First-principles data

With r2SCAN shifted to the HSE06 gap, we obtain for monoclinic Tl3BiF6 (space group C2/m) an onset of direct absorption at 1 per μm of 4.50 eV, a calculated onset above band gap of 0.67 eV, an onset of direct absorption at 10 per μm of 4.86 eV, a direct absorption at 589 nm of 0.00 per μm and an efficiency of an ideal solar cell 0.5 μm thick by direct absorption of 0.0 %.

With r2SCAN + spin-orbit coupling, we obtain for triclinic C11H8ClN3O (space group P-1) a valence spin splitting of 0.00 meV, a valence spin splitting coefficient α of 0.00 eV Å, a conduction spin splitting of 0.00 meV and a conduction spin splitting coefficient α of 0.00 eV Å.

With DFT-r2SCAN, we obtain for orthorhombic CaLaCo2Ge4 (space group Amm2) a mean Bader basin volume (Ca) of 13.7 Å³, a mean Bader basin volume (La) of 21.4 Å³, a mean Bader basin volume (Co) of 14.8 Å³ and a mean Bader basin volume (Ge) of 21.4 Å³.

With DFT-r2SCAN, we obtain for cubic K4SrU3O12 (space group Im-3m) a shear modulus of 48.6 GPa, a Young's modulus of 126 GPa, a Poisson ratio of 0.30, a density of 5.80 g/cm³, a hydrostatic bulk modulus of 104 GPa and a universal anisotropy index of 1.4.